bare (111)-oriented copper surface, surface Cu atom (bonded to 9 Cu, and to Si of the adsorbate; level with the adsorbate-free surface's top heavy atom; one of 2 alike) beside reacted Si2Cl6 (split into Cl5Si2 (on Cu) and Cl (on Cu)), adsorbed at a surface density of 1.14 × 10¹⁴ per cm² / r²SCAN ΔSCF on r²SCAN+rVV10 geometries (remark: its lab check passed, but had no case like this; other products may be lower) / Cu 2p3/2 core-electron binding energy (CEBE) from EF on a scale anchored to one measured line 932.93 eV / XPS chemical shift of Cu 2p3/2 from the substrate component 0.13 eV / initial-state contribution to the Cu 2p3/2 core-level shift relative to the substrate peak 0.13 eV / final-state term of ΔEB(Cu 2p3/2) relative to the substrate peak 0.00 eV